K2Li2SeTe (P4mm), +2.4% axial strain along [110] at fixed cross-section by HISS -> calculated lowest direct band-gap energy E_dir 3.530 eV, ΔE vs. the undeformed cell 2.199 meV/atom, axial stress under uniaxial loading (tensile positive) 1.049 GPa
Ca-La compound CaLa3 (P-6m2), keeping the CaY3 lattice by AM05 -> calculated energy gap 0.00 eV
Al4Si4TeS3 (Pm) by r²SCAN+rVV10 -> mass per unit volume 2.659 g/cc, ⟨d_NN⟩ 2.359 Å, lattice constant a 6.518 Å, unit cell dimension b 3.780 Å, c-axis length 11.46 Å, cell angle beta (conventional cell) 100.9 deg
Ge3Si (Pmma), (010) biaxial strain, ε = +3% by PET-MAD-S 1.6 (machine-learned potential) -> softest optical mode frequency at q = 0 (negative if unstable) 70.46 1/cm
Sn3SSe2 (C2/c) by DFT-PBEsol -> mass per unit volume 5.950 g/cc, ⟨d_NN⟩ 2.901 Å, lattice constant a 7.191 Å, unit cell dimension b 12.49 Å, c-axis length 7.204 Å, cell angle beta (conventional cell) 109.6 deg
Mg2Zn3STe4 (R3m) by PET-MAD-S 1.6 (machine-learned potential) -> arithmetic mean of the Voigt and Reuss shear moduli 18.59 GPa, E_VRH 48.87 GPa, stiffness matrix element C11 71.76 GPa, stiffness matrix element C12 29.46 GPa, stiffness matrix element C13 26.30 GPa, stiffness matrix element C33 88.03 GPa
Cd3Se2Te (Imm2) by hybrid DFT (HSE06) -> atomic volume 31.0 Å³/atom
tin carbide (Sn3C) (Imm2) by DFT-PBEsol -> enthalpy of formation 0.50 eV atom⁻¹
W5Mo3 (Pm) by MACE-MPA-0 (machine-learned potential) -> arithmetic mean of the Voigt and Reuss shear moduli 64.59 GPa, E_VRH 179.4 GPa, Poisson's ratio (Hill) 0.388, longitudinal acoustic velocity (polycrystalline average) 4.768 km s⁻¹, aggregate shear-wave velocity V_S 2.037 km s⁻¹, Debye temperature from elastic constants 271.5 K
B5P2As2Sb (R3m) by DFT-PBEsol (remark: doubtful) -> phonon thermal conductivity along the c-axis at 300 K 75.92 W/m-K
BiO2 (C2/c) by MACE-MPA-0 (machine-learned potential) -> enthalpy of formation -1.17 eV atom⁻¹
barium copper phosphide (BaCu2P2) (P4/nmm) by hybrid DFT (HSE06) -> stiffness matrix element C33 115.5 GPa, stiffness matrix element C44 68.54 GPa, Poisson's ratio (Hill) 0.258, longitudinal acoustic velocity (polycrystalline average) 4.839 km s⁻¹, aggregate shear-wave velocity V_S 2.763 km s⁻¹, Debye temperature from elastic constants 347.3 K
CdSn2Se2Te (P3m1) by PET-OMAD-S (machine-learned potential) -> K_0 44 GPa
Fe-Pd-Au compound FePd4Au (Pmmm) by v2-sregTM -> net magnetic moment μ 0.69 Bohr magnetons per atom
Ag-Sn compound Ag5Sn (C2) by PET-MAD-S 1.6 (machine-learned potential) -> K_0 85 GPa
Nb-Rh compound NbRh (P4/mmm) by DFT-PBEsol -> softest optical mode frequency at q = 0 (negative if unstable) 158.1 1/cm
MgScInS4 (Imma) by mBEEF -> CBM effective mass 0.25 m₀
W-Co-Al compound WCo4Al3 (I4/mmm) by DFT-PBEsol -> softest optical mode frequency at q = 0 (negative if unstable) 166.8 1/cm
Ga5PAsSb3 (R3m), (10-10) biaxial strain, ε = -0.8% by DFT (r2SCAN) -> ΔE vs. the undeformed cell 1.210 meV/atom, avg. in-plane stress (+ = tension) -0.986 GPa
PS2 (C2) by MACE-MPA-0+D3(BJ) (machine-learned potential) -> atomic volume 23.6 Å³/atom
Ni-Pt-Pd compound Ni2PtPd (P4/mmm) by DFT (r2SCAN) -> mean density of states in a window of roughly ±0.2 eV centred on E_F 1.146 states/eV per atom, average band velocity magnitude at E_F 3.231 10⁵ m/s, spin polarization near E_F -70.01 %, highest spin magnetic moment among all atomic sites 0.943 Bohr magnetons
Ag-Pt-Ni-Zn compound AgPtNiZn (I-4m2) by v2-sregTM -> mean density of states in a window of roughly ±0.2 eV centred on E_F 0.531 states/eV per atom, average band velocity magnitude at E_F 5.621 10⁵ m/s
Sr2ScO3H (I4mm) by hybrid DFT (HSE06) -> calculated energy gap 5.53 eV
Nb-Re compound Nb2Re3 (C2/m) by PET-OMat-S (machine-learned potential) -> arithmetic mean of the Voigt and Reuss shear moduli 115.4 GPa, E_VRH 302.9 GPa, Poisson's ratio (Hill) 0.313, longitudinal acoustic velocity (polycrystalline average) 5.270 km s⁻¹, aggregate shear-wave velocity V_S 2.750 km s⁻¹, Debye temperature from elastic constants 362.0 K
cesium silver oxide (Cs3AgO2) (Ibam) by DFT (r2SCAN) -> CBM effective mass 0.70 m₀
Fe8B3C (P422) by DFT (LDA) (remark: doubtful: it includes the strain energy of another functional's geometry) -> enthalpy of formation -0.20 eV atom⁻¹
cadmium mercury selenide (CdHg3Se4) (R3m), at a pressure of 0.5 GPa by DFT (r2SCAN) (remark: without LO-TO splitting) -> highest optical phonon frequency at Γ 185 1/cm
Ba-Ni compound BaNi (P63/mmc) by hybrid DFT (HSE06) -> stiffness matrix element C33 69.42 GPa, stiffness matrix element C44 12.94 GPa, Poisson's ratio (Hill) 0.331, longitudinal acoustic velocity (polycrystalline average) 2.951 km s⁻¹, aggregate shear-wave velocity V_S 1.482 km s⁻¹, Debye temperature from elastic constants 164.2 K
Ta-Ir-Co-Al compound TaIrCoAl (R3m), (110) biaxial strain, ε = -3% by SCAN0 -> highest spin magnetic moment among all atomic sites 1.857 Bohr magnetons
HfTiS4 (P-3m1) by HSE06+D3(BJ) -> calculated energy gap 1.12 eV
hafnium niobium nitride (HfNbN2) (P-6m2), m/n superlattice, m = 1, n = 1 by RPA@r²SCAN -> enthalpy of formation -1.44 eV atom⁻¹
Al4BSb5 (R3m) by DFT-PBEsol -> atomic volume 26.9 Å³/atom